We ran rVV10 on C12H16NiO2S8 [P-1] (external pressure of 4 GPa) and found that its frequency of the lowest Γ-point optical mode (negative values denote imaginary frequencies) is 62.73 cm-1.